Rh<sub>3</sub>Al<sub>5</sub> [Cmmm, No. 65]
functional: r²SCAN
magnetic moment: 0.00 μB/atom

GdScS<sub>3</sub> [Pnma, No. 62]
functional: r²SCAN
bulk modulus: 80 GPa

Fe<sub>3</sub>Ni<sub>13</sub> [P-6m2, No. 187]
functional: r²SCAN
mean energy of a set of vacancies: 1.44 eV

HgBeTe2 [I-42d]
functional: r²SCAN+rVV10
volume: 27.7 Å³/atom

SrPd<sub>2</sub>Ag<sub>3</sub> [P6/mmm, No. 191], neutral Pd monovacancy, Pd-rich
functional: r²SCAN
formation energy: 0.93 eV

ordered Ta<sub>0.5</sub>Nb<sub>0.5</sub>O<sub>2</sub> [C2/m, No. 12], neutral O monovacancy
functional: r²SCAN
change of the net moment by a vacancy: 0.00 μB

Ca7ZnF16 [F-43m], no spin
functional: PBE0
density: 3.34 g/cm³

ordered GeTe<sub>0.25</sub>Se<sub>0.75</sub> [R3m, No. 160]
functional: the study of doping limits (r²SCAN+rVV10, against HSE06's band edges)
p-type doping limit above the valence-band top: -0.70 eV

Ti<sub>10</sub>Ga<sub>3</sub>Sb<sub>3</sub>(001) surface [Fmm2, No. 42]
functional: learned potential, on a structure that it relaxed and DFT didn't
adsorption energy of CO by a learned potential, on a structure that it relaxed and DFT didn't: -3.41 eV

Bi2Se2S [R-3m]
functional: r²SCAN
density-of-states mass of the electrons: 0.17 mₑ
density-of-states mass of the holes: 0.20 mₑ
mean hole mass in r2SCAN: 0.22 mₑ
electrons' least distance to the next band, among the states near their edge: 1.04 eV
electron mass in the lightest direction: 0.14 mₑ
electron mass in the heaviest direction: 0.31 mₑ

ordered Hf<sub>0.5</sub>Zr<sub>0.5</sub> [P-6m2, No. 187]
functional: r²SCAN+rVV10
bulk modulus: 105 GPa

NaAgSb<sub>2</sub> [P2<sub>1</sub>/m, No. 11]
functional: r²SCAN+rVV10
volume: 26.1 Å³/atom

CaZn<sub>16</sub>Be<sub>15</sub>Se<sub>32</sub> [I-4, No. 82]
functional: B3LYP
magnetic moment: 0.00 μB/atom

half-Heusler ScPdSb
functional: r²SCAN
formation energy: -1.14 eV/atom

BaSc<sub>17</sub>B<sub>36</sub> [R-3m, No. 166], spin-unpolarized
functional: r²SCAN
volume: 10.4 Å³/atom

spinel MgSc2Se4 [Fd-3m], (311) surface
functional: r²SCAN+rVV10
surface energy: 0.80 J/m2

Y<sub>4</sub>Se<sub>3</sub>S<sub>2</sub> [C2/m, No. 12]
functional: r²SCAN
density: 4.73 g/cm³
energy above competing phases: 33 meV/atom
cohesive energy: 5.55 eV/atom
states at Fermi level: 0.35 per eV per atom

ZrTa<sub>5</sub>C<sub>6</sub> [C2/m, No. 12]
functional: r²SCAN
density: 12.99 g/cm³
energy above competing phases: 1 meV/atom
cohesive energy: 8.35 eV/atom
states at Fermi level: 0.30 per eV per atom

Ni<sub>7</sub>PtSi<sub>8</sub> [P-1, No. 2], Cl interstitial
functional: r²SCAN
volume that one added Cl atom takes up: 24.3 Å³

Cu<sub>3</sub>In<sub>2</sub>GaSe<sub>6</sub> [C2, No. 5], Rh dopant on a Cu site
functional: the study of a defect (r²SCAN, against HSE06's band edges)
defect's formation energy in mid-gap, under the growth that favours it: 1.56 eV

Cs<sub>2</sub>Ni(NO<sub>3</sub>)<sub>4</sub> [P-1, No. 2]
functional: HSE
theoretical band gap: 4.95 eV

Hf<sub>2</sub>NbC<sub>3</sub> [Pnma, No. 62]
functional: r²SCAN
density: 11.18 g/cm³
energy above competing phases: 5 meV/atom
cohesive energy: 7.95 eV/atom
states at Fermi level: 0.24 per eV per atom

AgMg2InS4 [Cm], (010) surface
functional: r²SCAN
surface energy: 0.52 J/m2

ordered Cd<sub>0.5</sub>Zn<sub>0.5</sub>GeP<sub>2</sub> [I-4, No. 82]
functional: r²SCAN
volume: 21.2 Å³/atom